Simulation summary

When a C atom (in C4H10AlO; bonded to 3 H and Al) of reacted AlMe2(OiPr) (split into C4H10AlClO (with Cl from the slab, with no bond to the surface) and CH3 (on Si)) on Cl-terminated Si(111) (one Cl per top-layer Si atom) (surface coverage 0.87 nm⁻²) is calculated with r2SCAN ΔSCF on r2SCAN+rVV10 geometries (remark: its lab check passed, but had no case like this; other products may be lower), the core-level C 1s binding energy (from the vacuum level of the adsorbate-free surface, calibrated to one measured line) is 288.90 eV.
When a heterobilayer of parallel GaSe-type AlS stacked on HfS2 in the AbC AbbA configuration (site order bottom to top, uppercase = anion, coherently strained layers) is calculated with rev-vdW-DF2 (remark: not checked against measurements), the valence band maximum relative to the vacuum above is -6.284 eV and the conduction band minimum relative to the vacuum above is -5.308 eV.
When a bilayer of GaSe-type GaInSe2 (Se-In-Ga-Se from the bottom) on SnSe2 midway between AbC AccA and AbC BaaB stacking (site order bottom to top, uppercase = anion, coherently strained layers) is calculated with rev-vdW-DF2 (remark: not checked against measurements; sensitive to the choice of valence shells), the energy relative to AbC AccA stacking is 21.92 meV per unit cell and the interlayer spacing between the facing atomic planes is 3.173 Å.
When an adatom of Al on free-standing monolayer SnO is calculated with HSE06 (remark: the same atoms are lower as another defect; such sites, shapes and spins missed their lab check), the net spin moment (charge +2) is 1 μB, the distance from the Al atom to its nearest neighbour, O (charge +2) is 1.76 Å, the height of the Al atom above the sheet's outer atomic plane (charge +2) is 1.40 Å, the Bader charge of the Al atom (charge +2) is 1.36 e, the net spin moment (charge +1) is 0.0 μB and the distance from the Al atom to its nearest neighbour, O (charge +1) is 1.78 Å.
We ran r2SCAN on an In atom (bonded to 5 O at 2.04 to 2.31 Å) in amorphous In-Ga-O with In:Ga = 2:1 (no defects, quench #3) (remark: such values missed their lab check, which had only other elements; a learned potential made the glass) and found that its quadrupole coupling C_Q of ¹¹⁵In is 179 MHz and its field-gradient asymmetry η is 0.84.
We ran r2SCAN+rVV10 on the reaction AlMe2* → AlMe* + Me* (further dissociation; following AlMe3 → AlMe2* + Me*; the grafted Al is bonded to one N of the surface) on TiN(100) clean surface (1.16 nm² supercell) (remark: not checked against measurements; its electronic state is in doubt) and found that its reaction energy is 0.88 eV.
When the reaction H2* → 2 H* on Si-terminated IrSi(011) (axes b < a < c) precovered with 15.3 Si per nm² (1.57 nm² cell) is calculated with harmonic transition-state theory on r2SCAN+rVV10//rev-vdW-DF2 (remark: the same calculation in rev-vdW-DF2 missed its lab check on clean surfaces' barriers; the surface itself rearranges; the layer is metastable), the log10 of the backward rate constant in s⁻¹ (300 °C, per site at unit coverages) is -6.6.
We ran r2SCAN on Co migration by the vacancy mechanism in Mo3Al [Pm-3n] (on Mo's site, paired with a vacancy of Mo) and found that its Bader charge of Co (in the lowest state) is -0.66 e, its magnetic moment of Co (in the lowest state) is 1.27 μB, its relaxation volume (in the lowest state) is -8.0 Å³, its shortest Co-Mo distance (in the lowest state) is 2.47 Å and its shortest Co-Al distance (in the lowest state) is 2.64 Å.
We ran rev-vdW-DF2//r2SCAN+rVV10 on initially bare rutile GeO2(110), after replacing 8.4 O per nm² by S (1.07 nm² supercell) (remark: a rebuilt layer, which a real surface needn't reach; sensitive to the slab's thickness) and found that its shift of the vacuum level from the unmodified surface (against the potential deep in the slab) is -0.03 eV.
When a ferroelectric Pca2_1 ZrO2(001) film sandwiched between Mo(110) electrodes under short-circuit conditions (8 cation planes thick, bcc Mo strained to fit the film, abrupt single-domain model, polarization counted from cubic fluorite, with 1/2 O added for each outermost cation at its top interface, polarized toward the top interface, at the interface that the polarization points toward) is calculated with r2SCAN+rVV10 (remark: not checked against measurements), the distance from the film's outermost cations to the electrode's first plane is 2.71 Å, the buckling of the electrode's first plane is 0.34 Å, the Bader charge of the nearer half of the electrode is 3.65 e/nm², the mean Bader charge of the film's outermost O is -1.26 e and the greatest height of the film's O beyond its outermost cations is 1.36 Å.
When P21/c-phase Hf0.5Zr0.5O2 with 6.25% of the cation sites taken by Al and 3.12% of the anion sites taken by Cl (zero external stress, random alloy modelled by one Hf15Zr15Al2O62Cl2 SQS) is calculated with r2SCAN+rVV10, the mean Bader charge of Al is 2.59 e, the mean Bader charge of Hf is 2.72 e, the mean Bader charge of Zr is 2.68 e, the mean Bader charge of O is -1.36 e and the mean Bader charge of Cl is -0.76 e.
When SiH3N(CH3)2* → N(CH3)2* + SiH3* on silicon-terminated tetragonal WSi2(112) with 14.5 preadsorbed F/nm² (supercell area of 1.24 nm²) is calculated with harmonic transition-state theory on RPBE//rev-vdW-DF2 (remark: the layer has a lower arrangement that the search missed; the barrier may be too high, as the path starts above the reactants' lowest state; the surface itself rearranges; the layer rearranges into a higher form than its reference, and a lower one may exist; may include a further rebuilding of the surface; may be too fast, as any rise to the separated fragments isn't counted), the log10 of the reaction probability per collision from the gas (300 °C, if the layer doesn't block it) is -41.0.
When interstitial N (N_i) in RuO2 [#136] (N kicks out one O and occupies its site, NH3 and H2 partial pressures of 1 bar each, neglecting compound formation) is calculated with RPBE on rescaled r2SCAN geometries (remark: not checked against measurements; run without spin, though r2SCAN would give the crystal moments), the log10 of the solubility in N atoms per host atom (100 °C) is -61.3, the log10 of the solubility in N atoms per host atom (400 °C) is -33.2 and the log10 of the solubility in N atoms per host atom (800 °C) is -20.0.
We ran r2SCAN+rVV10//rev-vdW-DF2 on the reaction Al(CH3CH(CH2)CH3)Br2* → Al(CH3CH(CH2)CH3)Br* + Br* on Al-terminated D023-ZrAl3(110) (remark: this method puts whole depositions too far uphill) and found that its reaction energy (each species adsorbed separately) is -0.10 eV.
When a C atom (bonded to 3 H and Si; one of 3 alike) of intact adsorbed SiMe3(NMe2) on bare zinc-blende ZnS(110) (surface coverage 0.82 nm⁻²) is calculated with PBEsol ΔSCF on r2SCAN+rVV10 geometries (remark: its lab check passed, but had no case like this), the core-level C 1s binding energy (from the vacuum level of the adsorbate-free surface, calibrated to one measured line) is 289.78 eV.
We ran r2SCAN on a Ga atom (bonded to 5 O at 1.90 to 1.99 Å) in amorphous Ga-Zn oxide (Ga:Zn = 1:1) (defect-free, quenched sample 4) (remark: such values missed their lab check; a learned potential made the glass) and found that its quadrupole coupling C_Q of ⁷¹Ga is 15.5 MHz and its field-gradient asymmetry η is 0.44.
When the Ge-K pair (Ge_Si–K_i) in alpha-quartz SiO2 (charge 0, spin 1/2, about C1 symmetry, nucleus: O with 2 Si at 1.60 to 1.63 Å, 4.32 Å from the atom with the most spin) is calculated with r2SCAN on HSE06 geometries (remark: this charge is never the stable one), the quadrupole coupling eQVzz/h of ¹⁷O is -4.72 MHz and the net spin on the atom (in its Voronoi cell) is 0.011 electrons.
We ran LAK on r2SCAN geometries on an O atom (bonded to 1 Ga and 2 Zn; 3.18 Å from the defect) at an O vacancy with one H 2.2 Å away (charge -1; as H on metal; the missing O was bonded to 2 In and 1 Zn; the metals nearest to the vacant site are In at 1.6 Å, Zn at 1.7 Å, In at 2.4 Å, Ga at 3.3 Å and In at 3.5 Å) in amorphous In-Ga-Zn-O (In:Ga:Zn = 3:1:1) (remark: such values missed their lab check; a learned potential made the glass; it may ionize in a larger cell; metals trap two of the electrons, and in HSE06 such forms are almost never as stable as charge +1) and found that its quadrupole coupling C_Q of ¹⁷O is 3.94 MHz.
We ran G0W0@ωB97X-D3(BJ)//ωB97X-D3(BJ) on gaseous Cu(acac)(OH2) (name: (acetylacetonato)(aqua)copper) (remark: not checked against measurements) and found that its binding energy of occupied level 13 (counted from the highest, with levels of like energy grouped) is 14.2 eV, its binding energy of occupied level 14 (counted from the highest, with levels of like energy grouped) is 14.7 eV, its binding energy of occupied level 15 (counted from the highest, with levels of like energy grouped) is 15.8 eV, its binding energy of occupied level 16 (counted from the highest, with levels of like energy grouped) is 16.0 eV, its binding energy of occupied level 17 (counted from the highest, with levels of like energy grouped) is 17.1 eV and its binding energy of occupied level 18 (counted from the highest, with levels of like energy grouped) is 18.9 eV.
When Zn at the Σ13 (510)[001] STGB in fcc Cu (solute at the most compressed Cu site of the GB, 1 atom per 0.98 nm²) is calculated with r2SCAN (remark: this method missed its lab check), the segregation energy from a substitutional site in bulk Cu (negative if bound) is 0.06 eV.
When a Mo atom (bonded to O and 4 Cl, and to 2 Si and Ti of the surface) of intact adsorbed MoOCl4 on pristine C54 TiSi2(001) (surface coverage 0.64 nm⁻²) is calculated with r2SCAN+rVV10 (remark: the thin slab distorts; the surface is metastable, as it has a lower form; partly dissociated, with a bond stretched by over 18%; at best metastable, as a reacted form is lower), the height above the adsorbate-free surface's top heavy atom is 2.0 Å.
We ran HSE06 on Ti-site Rh (Rh_Ti) in tetragonal SrTiO3 (charge 0, spin 1/2, about C1 symmetry, nucleus: Rh with 6 O at 1.93 to 2.01 Å, part of the defect and with the most spin) (remark: transition-metal guests' couplings missed their lab check; some of the distortion may be the host's own; the orbital term is left out, and may be large) and found that its principal ¹⁰³Rh hyperfine value (smallest in size) is 17.7 MHz, its principal ¹⁰³Rh hyperfine value (middle in size) is 17.9 MHz, its principal ¹⁰³Rh hyperfine value (largest in size) is 88.9 MHz and its core-polarization part of the isotropic ¹⁰³Rh hyperfine coupling is 14.0 MHz.
When [V(C5H7O2)(H2O)4]²⁺ dissolved in water (octahedral, triplet, ligand bound by 2 carbonyl O; ligand, in any protonation state: acetylacetonate) is calculated with B3LYP-D4/C-PCM with no outer waters, the O-H bond length of the most positive H is 0.972 Å, the zero-point energy is 555.3 kJ/mol and the coordination number of V is 6.
We ran r2SCAN+rVV10 on the ligand transfer F* + SiHCl(CH3)2 → H* + SiFCl(CH3)2, which hands H to a top Zr atom (originally bonded to 6 F) on β-ZrF4(100) (1.54 nm² cell) and found that its H-Zr distance at the transition state (a bond that the reaction forms) is 1.91 Å, its Si-F distance at the transition state (a bond that the reaction forms) is 1.90 Å, its Si-H distance at the transition state (a bond that the reaction breaks) is 1.72 Å, its F-Zr distance at the transition state (a bond that the reaction breaks) is 2.08 Å and its lower bound on the transition state's imaginary frequency is 83 cm-1.